Calculated properties

G0W0+BSE gives the barium lanthanum tantalum oxide Ba₂LaTaO₆ in C2/m, #12 (remark: doubtful) an Eb^exc of the direct-exciton ground state of 0.617 eV and a BSE refractive index at 589 nm of 2.143.
HSE06+BSE predicts that Ag₂Cl₆KSb in R3̄, #148 has an Eb^exc of the direct-exciton ground state of 1.001 eV, a lowest bright exciton energy of 3.208 eV and a BSE refractive index at 589 nm of 2.102.
G0W0+BSE predicts that tetragonal perovskite O₃SrZr has an Eb^exc of the direct-exciton ground state of 0.565 eV and a BSE refractive index at 589 nm of 2.165.
HSE06+BSE gives the strontium scandium oxide Sr₃Sc₂O₆ in I4/mmm, #139 ((001) plane strained biaxially by +2.4%, remaining dimensions unchanged) an Eb^exc of the direct-exciton ground state of 0.729 eV and a BSE refractive index at 589 nm of 1.977.